La$_{2}$Pt$_{5}$Ga$_{3}$ (space group Ibam, #72) by r2SCAN -> number of 4s electrons per gallium atom in filled states 1.2, band center ε_4s − E$_{F}$ of occupied Ga states -6.97 eV, number of 4p electrons per gallium atom in filled states 2.1, band center ε_4p − E$_{F}$ of occupied Ga states -3.54 eV
AcCoC$_{2}$ (space group Amm2, #38) by r2SCAN -> principal EFG component V$_{zz}$ at the C site 3.28 ×10²¹ V/m², η of the EFG at C 0.99
Sc$_{6}$CuC$_{4}$ (space group Cmcm, #63) by r2SCAN -> ħω_p (intraband, unscreened) 1.90 eV, minimum unscreened ħω_p over polarizations 0.82 eV, energy of the lowest-lying plasmon 12.11 eV, solar absorptance at zero transmittance 54 %, VLT (10 nm film) 29 %, hyperbolic bandwidth 0.08 eV
NbVCl$_{6}$ (space group P$\bar{3}$1m, #162) by r2SCAN+U+rVV10 -> average electron effective mass 5.80 m₀
Zr$_{10}$Ga$_{6}$N (space group P$\bar{3}$1m, #162) by r2SCAN -> ħω_p (intraband, unscreened) 2.46 eV, minimum unscreened ħω_p over polarizations 1.90 eV, energy of the lowest-lying plasmon 16.72 eV, solar absorptance at zero transmittance 48 %, VLT (10 nm film) 27 %, hyperbolic bandwidth 0.00 eV
Fe$_{2}$NiAu (space group P4/mmm, #123) by r2SCAN -> relative change in magnetic moment per unit volumetric strain, (dM/M)/(dV/V) 0.44, hydrostatic bulk modulus 177 GPa
K2SnF6 (space group P-3m1), 119Sn Mössbauer spectrum by r2SCAN -> Sn Mössbauer shift δ (w.r.t. CaSnO$_{3}$ or SnO$_{2}$) -0.24 mm/s, electric quadrupole splitting at the tin nucleus -0.31 mm/s, principal EFG component V$_{zz}$ at the Sn site 3.72 ×10²¹ V/m², η of the EFG at Sn 0.00
Ba$_{4}$TeI$_{4}$ (space group C2/m, #12) by r2SCAN+rVV10 -> average Bader volume of Ba 31.0 Å^3, average Bader volume of Te 54.4 Å^3, average Bader volume of I 55.5 Å^3
LiPbYCl6 (space group P-31c) by r2SCAN+rVV10 -> theoretical lowest direct energy gap with spin–orbit effects 3.60 eV
La$_{2}$Pd$_{3}$AuAl$_{4}$ (space group P$\bar{4}$m2, #115) by r2SCAN -> average Bader volume of La 22.2 Å^3, average Bader volume of Pd 29.0 Å^3, average Bader volume of Au 28.4 Å^3, average Bader volume of Al 10.2 Å^3
La$_{10}$Ga$_{3}$Te$_{3}$ (space group P$\bar{6}$2m, #189) by r2SCAN -> principal EFG component V$_{zz}$ at the Ga site -2.84 ×10²¹ V/m², η of the EFG at Ga 0.75, absolute value of eQV_zz/h at the gallium nucleus 11.7 MHz, highest pure quadrupole resonance frequency of gallium 6.39 MHz, principal EFG component V$_{zz}$ at the Te site 3.74 ×10²¹ V/m², η of the EFG at Te 0.24
PbVF5 (space group I4/m) by r2SCAN+U -> formation enthalpy -2.93 eV atom⁻¹
Ce$_{2}$Pt$_{8}$P (space group Amm2, #38) by r2SCAN -> ρ 15.4 g/cm^3
C$_{26}$H$_{34}$Br$_{4}$Ru$_{2}$ (space group P$\bar{1}$, #2) by r2SCAN+rVV10 -> average partial charge on ruthenium by Bader partitioning 0.86 e, average partial charge on carbon by Bader partitioning -0.05 e, average partial charge on hydrogen by Bader partitioning 0.05 e, average partial charge on bromine by Bader partitioning -0.51 e
RbCr$_{2}$SnO$_{8}$ (space group C2/m, #12) by HSE06 -> theoretical bandgap E$_{g}$ for a single spin orientation 4.42 eV
KTlF2 (space group P21/m) by r2SCAN -> number of 3p electrons per potassium atom in filled states 6.0, mean energy of the filled potassium 3p states measured from the valence band edge -12.16 eV, number of 6s electrons per thallium atom in filled states 1.7, mean energy of the filled thallium 6s states measured from the valence band edge -3.02 eV, number of 6p electrons per thallium atom in filled states 0.6, mean energy of the filled thallium 6p states measured from the valence band edge -2.93 eV
Ba2CuGaS4 (space group P21/m) by r2SCAN -> stiffness matrix element C$_{46}$ -1.5 GPa
CaLaCo$_{4}$As$_{4}$ (space group P4/mmm, #123) by r2SCAN -> average volume per atom 16.8 A^3/atom
AlB2-type ThNi$_{2}$ by r2SCAN -> (ρλ)_max (worst transport axis) 9.44 ×10⁻¹⁶ Ω m²
La$_{2}$InTe (space group Pmmm, #47) by r2SCAN+rVV10 -> formation enthalpy -1.16 eV atom⁻¹
Sc$_{3}$Pd$_{4}$Sn (space group P4/mmm, #123) by r2SCAN -> modulus of elasticity in shear 32.4 GPa, E-modulus 89.5 GPa, Poisson's ratio σ 0.38, ρ 7.94 g/cm^3, hydrostatic bulk modulus 125 GPa, universal anisotropy index (5G_V/G$_{R}$ + K$_{V}$/K$_{R}$ − 6) 1.5
ZnTiSiO$_{5}$ (space group Cc, #9) by r2SCAN -> average partial charge on zinc by Bader partitioning 1.38 e, average partial charge on titanium by Bader partitioning 2.39 e, average partial charge on silicon by Bader partitioning 3.33 e, average partial charge on oxygen by Bader partitioning -1.42 e
Tl$_{2}$PbThS$_{4}$ (space group P2/m, #10) by r2SCAN+rVV10 -> shortest Th–S bond length 2.75 Å, shortest Pb–S bond length 2.95 Å, shortest Tl–S bond length 3.15 Å
Ca4Se3S (space group P2/c) by r2SCAN+rVV10 -> hole effective mass perpendicular to the ab plane 0.76 m₀, hole effective mass along b 0.80 m₀, hole mass along the a-axis 0.81 m₀